Calculated properties

Ge in Si(001) at +1% strain under Sb at Δμ = −0.2 eV / DFT (r2SCAN) / clearing potential: -1.10 eV / distance to a phase boundary: 0.89 eV / segregation energy: -0.0493 eV
P incorporated in Ge(001) under Cl exposure with Δμ(Cl) = −0.43 eV / VASP (PBE) / clearing potential: -0.716 eV / mean surface stress: -0.123 N/m / distance to a phase boundary: 0.22 eV / segregation energy: -0.736 eV